First-principles data

DFT-PBEsol run on Sc-doped, O-deficient anatase TiO2 (2 Sc_Ti + 1 V_O in 16 f.u.), lowest arrangement found, stress-free, space group Pm, the ideal anatase cell's axes a ≤ b (remark: the same calculation in PBEsol on the r2SCAN+rVV10 structure missed its lab check) finished: optical permittivity along a = 6.33, optical permittivity along b = 6.03, optical permittivity along c = 5.77
RPBE//r²SCAN+rVV10 run on hydroxylated α-Al2O3(0001), with 15.3 bridging OH per nm², reaction O-AlMe(OiPr)* + O3 → O-Al(OiPr)(OOOMe)* (oxidant's insertion; following O-H* + AlMe2(OiPr) → O-AlMe(OiPr)* + CH4; the grafted Al is bonded to one O and one OH of the surface), 1.37 nm² cell (remark: not checked against measurements; a barrierless path may exist; a higher saddle may lie on the way; a lower path may exist; its electronic state is in doubt; one determinant describes ozone poorly; the saddle covers only a later part of the step; the saddle may be that of another motion) finished: activation barrier (from the start of the path) = 0.12 eV, transition-state energy (relative to the separated reactants) = -0.36 eV, reverse barrier = 2.04 eV